DFT results

| formula | symmetry | case | method | remark | result |
|---|---|---|---|---|---|
| fcc Cu(100) with a F coverage of 7.8 atoms/nm², randomly deposited and annealed | - | averaged over 2 independent structures, in-plane cell area 102 Å² | LAK + Boltzmann transport | the same calculation in r2SCAN missed its lab check | diffuseness 1 - p of electron scattering (share of drift momentum lost, 0 if specular) 0.382; added resistivity times thickness per surface of a thick film 4.36 μΩ cm nm |
| H/Si(100)-(2×1) at one H per dimer atom | - | reaction Si-H* + Hf(NMe2)4 → Si-Hf(NMe2)3* + HNMe2 (Hf(NMe2)4 = tetrakis(dimethylamido)hafnium) at a full inhibitor layer of butylphosphonic acid (bound by BuPO3H2 + H* → PC4H10O3* + H2; 5.1 per nm²), simulation cell cross-section 1.18 nm² | optB88-vdW//r²SCAN+rVV10 | not checked against measurements; a surface atom is drawn up, over an unknown barrier; from a constrained structure, not a true saddle; its electronic state is in doubt; other bonds change too | transition-state energy (relative to the separated reactants) 5.30 eV; activation barrier (from the adsorbed state) 6.28 eV |
| baddeleyite-type HfO2 | - | interstitial Ru atom (Ru(i)), total magnetization (μB): 2 for q = +4, 1 for q = +3 | HISS | an unsure charge correction | mass-weighted displacement ΔQ between the charge states (+4/+3) 2.21 amu^½ Å; largest displacement of an atom between the charge states (+4/+3) 0.12 Å |
| tetragonal (P42/nmc) HfO2 with Al on 12.5% of the cation sites and compensating vacancies on 3.12% of the O sites | - | clamped to the polar phase's (001) plane at -2% biaxial strain, in its own lowest orientation, one quasi-random Hf28Al4O62 cell | r²SCAN | not checked against measurements; the tetragonal cell is distorted, and is tetragonal only on average | mean optical permittivity 4.44 |
| corundum (Al2O3) | - | B incorporated on the O sublattice (B(O)) | HSE | - | emission width at 300 K (hole capture at charge +1) 0.92 eV |
| Si-C bond breaking by HF in the water-solvated SiF3-CH3 cluster model of a low-permittivity organosilicate | - | 2 additional explicit water molecules, 1 M etchant, associative mechanism | PBE0-D3(BJ)/SMD//B3LYP-D4 | this method missed its lab check | Gibbs energy of the reactant complex relative to the separated reactants (25 °C) 31.3 kJ/mol; Gibbs energy of the first transition state relative to the separated reactants (Si-F forms and H transfer, 25 °C) 44.4 kJ/mol; Gibbs energy of the intermediate relative to the separated reactants (adduct, 25 °C) 39.5 kJ/mol; Gibbs energy of the second transition state relative to the separated reactants (Si-O forms, Si-C breaks and 2 H transfers, 25 °C) 140.4 kJ/mol; Gibbs energy of the product complex relative to the separated reactants (25 °C) -55.4 kJ/mol |
| α-quartz SiO2 | - | interstitial K atom (K(i)), net magnetization 1 μB (q = 0), 0 μB (q = -1), metastable geometry for q = 0 | DD-r²SCAN | one charge is never the lowest (negative U); such values missed their lab check | emission width at 0 K (electron capture at charge 0) 0.56 eV; emission width at 0 K (hole capture at charge -1) 0.71 eV |
| the gas-phase dissociation AlH2(OEt) → AlH2 + OEt | - | - | CCSD(T)//ωB97X-D3(BJ) | not checked against measurements; a structure keeps a stray imaginary mode | bond dissociation energy at 0 K 5.01 eV |
| amorphous InGaZnO4 quenched at 270 K/ps | - | In atom (bonded to 5 O at 2.04 to 2.24 Å) (the higher in coupling of 2 such), quenched structure 3, no defects | r²SCAN | such values missed their lab check, which had only other elements; a learned potential made the glass | quadrupole coupling C_Q of ¹¹⁵In 359 MHz; field-gradient asymmetry η 0.55 |
| HfZrO4 (hafnium zirconium oxide) | Pc | Co incorporated on the Hf sublattice (Co(Hf)), net magnetization 4 μB (q = +1), 5 μB (q = 0), metastable geometry for q = +1 | r²SCAN | the same atoms are lower as another defect; may be a broken-symmetry spin state; a lower electronic state was found; the spin is unsure; the host also self-traps holes; such energies were too low in their lab check | vertical photoionization energy (hole release from charge +1) 1.17 eV |
| AlN(10-10), bare before modification, with each of 4.3 N per nm² replaced by 3 Cl | - | 0.93 nm^2 surface supercell | r²SCAN+rVV10 | a rebuilt layer, which a real surface needn't reach; from a provisional projection | mean Cl-Al ICOHP (added Cl bonded to 2 Al) -5.05 eV; mean Cl-Al bond order ICOBI (added Cl bonded to 2 Al) 0.55 |
| hydroxylated monoclinic ZrO2(-111) with 4.5 μ-OH per nm², after adsorbing 3.0 HF/nm² | - | 1.33 nm^2 surface supercell | r²SCAN+rVV10 | a rebuilt layer, which a real surface needn't reach | mean Bader charge before the modification (surface O bonded to 1 H of the added atoms) -1.27 e; mean Bader charge after the modification (surface O bonded to 1 H of the added atoms) -1.29 e; mean length of the intact back bonds to Zr before the modification (surface O bonded to 1 H of the added atoms) 2.164 Å; mean length of the intact back bonds to Zr after the modification (surface O bonded to 1 H of the added atoms) 2.311 Å |